First-principles data

* Sr2Co6AlGa3 (P-6m2): PBEsol+DMFT maximum PM-phase persistent d-shell moment 0.639 μB, largest instantaneous d-shell magnetic moment 1.476 μB, QP mass enhancement 2.384
* Ni3W (No. 139), under 5 GPa pressure: PBEsol+DMFT maximum PM-phase persistent d-shell moment 0.052 μB, largest instantaneous d-shell magnetic moment 1.048 μB, QP mass enhancement 1.164
* NiIr5 (No. 123), (110) in-plane biaxial strain of -2%: PBEsol+DMFT maximum PM-phase persistent d-shell moment 0.120 μB, largest instantaneous d-shell magnetic moment 1.060 μB, QP mass enhancement 1.092
* RhLiNa2H6 (No. 164): PBEsol+DMFT maximum PM-phase persistent d-shell moment 0.028 μB, largest instantaneous d-shell magnetic moment 1.040 μB
* Fe4AlGaB4 (C2/m): PBEsol+DMFT maximum PM-phase persistent d-shell moment 0.728 μB, largest instantaneous d-shell magnetic moment 1.805 μB, QP mass enhancement 2.198
* TiS2 (P42/mnm): PBEsol+DMFT maximum PM-phase persistent d-shell moment 0.010 μB, largest instantaneous d-shell magnetic moment 1.462 μB
* ScRuCo2C (P4/mmm): PBEsol+DMFT maximum PM-phase persistent d-shell moment 0.350 μB, largest instantaneous d-shell magnetic moment 1.486 μB, QP mass enhancement 1.705
* CuO (No. 131), cell parameters taken from PdO: PBEsol+DMFT maximum PM-phase persistent d-shell moment 0.868 μB, largest instantaneous d-shell magnetic moment 0.951 μB